Sc2AlIn3N6 (C2/m), (010) surface, 4.8 Å film | DFT-PBE | work function φ: 3.33 eV